Computed values

Calculations on TiCu3Al2 in P63/mmc with r²SCAN yield a near-Fermi-level density of states (DOS, window half-width ≈ 0.4 eV) of 0.439 states/eV per atom.
With r²SCAN, we obtain for Zr5Ni4Al in P4/m a near-Fermi-level density of states (DOS, window half-width ≈ 0.4 eV) of 0.713 states/eV per atom.
With DFT-LDA, we obtain for Au5 Pd4(100) in No. 139 (17.0 Å film) a near-Fermi-level density of states (DOS, window half-width ≈ 0.2 eV) of 0.679 states/eV per atom.
Calculations on Cu6 Fe1 Pd5(001) in No. 71 (5.7 Å film) with GAM yield a workfunction of 4.61 eV.
Calculations on substitutional Cl on the Te site (site 1 of 3) in Cd5 Mg1 Te6 in No. 115 (1 in 12) with GGA-PBEsol yield a substitution energy E_sub of 0.37 eV.
Calculations on a neutral vacant Mo site in Fe3 Hf2 Mo1 in No. 166 (24-atom cell, from the pure elements) with HSE (remark: not the ground state; doubtful: it includes the strain energy of another functional's geometry) yield an E_form of 2.05 eV.
Calculations on Ca1 Cu1 La1 Te3(010) in No. 11 (8.6 Å film) with MACE-MPA-0 (machine-learned potential) yield an E_surf of 0.51 J m⁻².
Calculations on W2GeSi3 in P21/m with GGA-PBEsol yield a bulk modulus B0 of 221 GPa.
Calculations on Al1 La1 Lu2 O6(110) in No. 31 (9.3 Å film) with r²SCAN yield an ionization potential of 4.31 eV.
Calculations on MgCd5Zn6S9Se3 in Cm (far pair) with r2SCANh yield a calculated widest gap in the density of states around EF of 1.881 eV and a calculated E_LUMO − E_HOMO of 1.881 eV.
Calculations on H6 Mn1 Na2 in No. 225 with GGA-PBEsol yield a ΔHf of -0.05 eV/atom.
With GGA-PBEsol, we obtain for Ni5 Pt6 Zn1 in No. 71 a near-Fermi-level density of states (DOS, window half-width ≈ 0.4 eV) of 1.341 states/eV per atom, a near-EF spin polarization of -31.68 %, a GH of 93.90 GPa, a modulus of elasticity (Hill average) of 249.3 GPa, a largest local spin magnetic moment μ_spin of 0.732 Bohr magnetons and a ν (Hill average) of 0.328.
With DFT-LDA, we obtain for Cl4 Cs2 F2 Ge1 in No. 139 (remark: doubtful) a directional harmonic mean hole mass ⟨1/mh*⟩⁻¹ of 1.823 m₀.
Calculations on Au4 Pd2 Ti1 in No. 12 with HSE yield a calculated band gap of 0.00 eV.
Calculations on Ge2 Hf1 Ni3(10-10) in No. 194 (3.5 Å film) with GAM (remark: doubtful: it includes the strain energy of another functional's geometry) yield an E_surf of 1.89 J m⁻².
With HSE, we obtain for Al3 Fe2 Ru1(110) in No. 123 (8.2 Å film) (remark: doubtful: it includes the strain energy of another functional's geometry) an E_surf of 1.54 J m⁻².